According to r²SCAN, chalcopyrite MgGeAs2 has an electron density of states mass of 0.11 m_e, an effective density of conduction states at 300 K of 9.5e+17 per cm³, a distance to the next conduction band of 0.35 eV, a hole mass of 0.37 m_e, a hole density of states mass of 0.39 m_e and an effective density of valence states at 300 K of 6e+18 per cm³.
At the r²SCAN level, tetragonal BaPr2PdO5 (space group P4/mbm) shows an electron density of states mass of 9.1 m_e, an effective density of conduction states at 300 K of 6.8e+20 per cm³, a distance to the next conduction band of 0.00 eV, a hole mass of 3.8 m_e, a hole density of states mass of 13 m_e and an effective density of valence states at 300 K of 1.2e+21 per cm³.
According to r²SCAN, monoclinic NaAg2YF6 (space group C2/m) has an electron density of states mass of 0.57 m_e, an effective density of conduction states at 300 K of 1.1e+19 per cm³, a distance to the next conduction band of 3.32 eV, a hole mass of 11 m_e, a hole density of states mass of 12 m_e and an effective density of valence states at 300 K of 1e+21 per cm³.
According to r²SCAN, rhombohedral BaSnF6 (space group R-3m) has an electron density of states mass of 0.63 m_e, an effective density of conduction states at 300 K of 1.3e+19 per cm³, a distance to the next conduction band of 4.24 eV, a hole mass of 3.2 m_e, a hole density of states mass of 3.9 m_e and an effective density of valence states at 300 K of 2e+20 per cm³.